DFT results

With SCAN, we obtain for SnSe (tin monoselenide) (space group P6₃/mmc) (remark: doubtful: it includes the strain energy of another functional's geometry) an energy per atom referenced to the Pnma structure of 108.3 meV/atom.
With rev-vdW-DF2, we obtain for IrS₂ (iridium disulfide) (space group P3̄m1) (remark: doubtful: it includes the strain energy of another functional's geometry) an energy per atom referenced to the Pnma structure of 119.2 meV/atom.
With PBEsol+D3, we obtain for HAlO2 (space group Pmmn) (remark: doubtful: it includes the strain energy of another functional's geometry) an energy per atom referenced to the Pnma structure of 94.10 meV/atom.
With RPBE, we obtain for ferroelectric lithium tantalate (space group R3c) (remark: doubtful: it includes the strain energy of another functional's geometry) an energy per atom referenced to the Pnma structure of -112.0 meV/atom.
Calculations on Mg2SiO4 (space group P-3m1) (started as P-3m1) with r²SCAN yield an energy per atom referenced to the Pnma structure of 65.66 meV/atom.
With LDA, we obtain for orthorhombic perovskite sodium antimonate (Pna2_1 starting structure) (remark: doubtful: it includes the strain energy of another functional's geometry) an energy per atom referenced to the Pnma structure of -0.01 meV/atom.
With GGA-PBE, we obtain for rutile (titanium dioxide) an energy per atom referenced to the Pnma structure of 24.33 meV/atom.
Calculations on PtGe (platinum monogermanide) (space group P6₃mc) with WC (remark: doubtful: it includes the strain energy of another functional's geometry) yield an energy per atom referenced to the Pnma structure of 285.3 meV/atom.
Calculations on Ni2In-type CaH2 (space group P63/mmc) with rSCAN (remark: doubtful: it includes the strain energy of another functional's geometry) yield an energy per atom referenced to the Pnma structure of 60.53 meV/atom.
Calculations on HfSi (hafnium monosilicide) (space group Pm3̄m) with GGA-PBE (remark: doubtful: it includes the strain energy of another functional's geometry) yield an energy per atom referenced to the Pnma structure of 570.4 meV/atom.
With MACE-MPA-0 (machine-learned potential), we obtain for NiGe (space group F-43m) an energy per atom referenced to the Pnma structure of 596.3 meV/atom.
Calculations on BiF₃ (bismuth trifluoride) (space group P6₃/mmc) with LDA (remark: doubtful: it includes the strain energy of another functional's geometry) yield an energy per atom referenced to the Pnma structure of 30.58 meV/atom.
Calculations on MoO₃ (molybdenum(VI) oxide) (space group Cmcm) with r²SCAN (remark: doubtful: it includes the strain energy of another functional's geometry) yield an energy per atom referenced to the Pnma structure of 20.06 meV/atom.
With PBEsol+D3(BJ), we obtain for BaI₂ (barium iodide) (space group P3̄m1) an energy per atom referenced to the Pnma structure of 140.9 meV/atom.
With LDA, we obtain for CaIrO3-type sodium magnesium fluoride (input geometry: Cmc2_1, No. 36) (remark: doubtful: it includes the strain energy of another functional's geometry) an energy per atom referenced to the Pnma structure of 27.57 meV/atom.
With SevenNet-l3i5 (machine-learned potential), we obtain for rock-salt mercury(II) oxide (remark: doubtful: it includes the strain energy of another functional's geometry) an energy per atom referenced to the Pnma structure of 126.8 meV/atom.